First-principles data

Task: estimate the r2SCAN+rVV10 result for the band of the antisymmetric Si-Cl stretch of Cl bonded to Si (one mode per cell) at the reacting site after the step SiH2Cl2(g) → SiHCl2* + H* (at two bonded surface atoms (bare Ge and bare Ge)) on H/Si(110) (H-capped everywhere but the reacting site) (in-plane cell area of 1.3 nm²) (remark: not checked against measurements; this method's intensities are noisy on Si and Ge, and weak ones by twofold or more; the product may have lower forms).
Answer: absolute IR intensity A per cell (E-field perpendicular to the surface) 0.0 km/mol

Q: What does HSE06 on r2SCAN+rVV10 geometries give for La/Ta co-substituted Pca2₁ Hf0.5Zr0.5O2 (La on 6.25% of cation sites, Ta on 6.25% of cation sites) (fully relaxed at zero stress, one Hf14Zr14La2Ta2O64 special quasirandom structure, uniform switching path that exchanges the polar and spacer layers) (remark: not checked against measurements; may be too low, as this method's own top may lie elsewhere; another path to the same state is lower)?
A: The polarization reversal barrier is 31.5 meV per formula unit.

Q: What does ωB97X-D3(BJ) give for gaseous AlBr3⁺ (doublet, cation of: aluminium tribromide)?
A: The zero-point energy is 0.095 eV.

Task: estimate the r2SCAN+rVV10 result for Mg and Hf co-doped wurtzite GaN (8.33% and 8.33% of cation sites, respectively) (stress-free, Ga40Mg4Hf4N48 SQS supercell, one configuration) (remark: this method missed its lab check).
Answer: optical dielectric constant normal to the c-axis 5.50 and high-frequency dielectric constant parallel to the c axis 5.69

Q: What does LDA give for monoclinic Hf0.5Zr0.5O2 of space group P21/c doped with Y at a 3.12% cation-site fraction and H at a 1.56% anion-site fraction (stress-free, Zr16Hf15YO63H SQS supercell, one configuration)?
A: The ⟨ε^S⟩, static relative permittivity is 18.2, the smallest principal component of the clamped static dielectric tensor is 15.0, the intermediate principal static dielectric constant at constant strain is 19.0 and the largest principal static relative permittivity ε^S is 20.7.

Task: estimate the B3LYP-D4/C-PCM with no outer waters result for the [Al(C3H5O3)(H2O)4]2+ cation in aqueous media (octahedral, singlet, ligand bound by 1 alcohol OH and 1 carboxyl O, protonated at coordinated alcohol O; ligand, in any protonation state: L-lactate).
Answer: aluminum–carboxyl oxygen bond length 1.840 Å, bond length from Al to the ligand's alcohol OH 1.904 Å, distance from Al to the nearest coordinated water oxygen 1.895 Å and longest Al–water bond distance 1.934 Å

Q: What does harmonic transition-state theory on rev-vdW-DF2 give for BO* → B* + O* on Al/Co-terminated CoAl(110) (remark: this method missed its lab check on barriers)?
A: The log10 k_f(200 °C) in s⁻¹ is -3.1, the log10 k_f(300 °C) in s⁻¹ is -0.4, the log10 k_f(400 °C) in s⁻¹ is 1.4 and the log₁₀(k_−1/s⁻¹), reverse step, per site with θ = 1 for each reacting adsorbate, T = 300 °C is 6.1.

Task: estimate the optB88-vdW//r2SCAN+rVV10 result for a full inhibitor layer of aniline (bound by aniline + NH2* → C6H6N* + NH3) on aminated monoclinic HfO2(001), with 3.8 bridging NH2 and 3.8 bridging OH per nm² (1.06 nm² cell, 3.8 molecules per nm²) (remark: r2SCAN+rVV10 missed its lab check on layers' densities and losses; the slab has a lower form).
Answer: mean energy of reaction per molecule -0.23 eV and re-adsorption reaction energy of the least strongly bound molecule -0.39 eV

Q: What does scalar-relativistic MP2 give for an isolated pair of neutral Mg and Pt atoms (lowest electronic state found, head-on collision, by centre-of-mass energy) (remark: not checked against measurements)?
A: The closest-approach distance at 300 eV is 0.784 Å.

Task: estimate the ωB97M-V//ωB97X-D3(BJ) result for Ga⁻ formation from gaseous Ga(NH3) by electron attachment with loss of neutral NH3 (remark: not checked against measurements; an atom's spin-orbit lowering may be too small).
Answer: minimum energy thermochemically required for the reaction at 0 K 0.14 eV

Task: estimate the rev-vdW-DF2//PBE0-D3(BJ) result for the gas-phase reaction MeCpH → MeCp + H (MeCpH: 1-methylcyclopentadiene).
Answer: ΔH_r(T = 298 K) 332.2 kJ mol⁻¹

Q: What does ωB97M-V//ωB97X-D3(BJ) give for the gas-phase dissociative ionization e⁻ + IrFCl3 → IrFCl2 + Cl⁺ + 2 e⁻ (remark: not checked against measurements)?
A: The minimum energy thermochemically required for the reaction at 0 K is 15.25 eV.

Task: estimate the detailed balance with unit sticking on r2SCAN+rVV10//rev-vdW-DF2 result for AlHCl2 adsorbed on Mo(110) (remark: the same calculation in rev-vdW-DF2 missed its lab check on binding energies; some starts fell apart, so it may be short-lived).
Answer: log10(k_d/s⁻¹) for desorption at 200 °C -13.8, log10(k_d/s⁻¹) for desorption at 300 °C -8.5 and log10(k_d/s⁻¹) for desorption at 400 °C -4.9

Task: estimate the rev-vdW-DF2 result for CH2C(C)C/Ru(0001) (remark: this method missed its lab check).
Answer: ΔE_f [CH4(g)/H2(g) reference] 4.73 eV

Q: What does r2SCAN+rVV10 give for HfCl4 adsorbed on a full inhibitor layer of acetylacetone (enol) (bound by Hacac + OH* → C5H7O2* + H2O; 2.8 per nm²) on Cu2O(100) model of the Cu native oxide, with 5.6 bridging OH sites per nm² (A = 1.43 nm² per cell)?
A: The shortest distance from the molecule's Hf to an inhibitor's H is 3.19 Å, the Hf height of the precursor above the pristine layer's top heavy atom is 2.7 Å and the sum of the Bader net atomic charges over the adsorbed molecule is 0.00 e.

Task: estimate the r2SCAN result for Sb replacing Ga in zinc-blende GaAs.
Answer: shortest Sb–As separation, defect charge 0 2.64 Å and distance of the Sb atom from the lattice site, charge 0 0.75 Å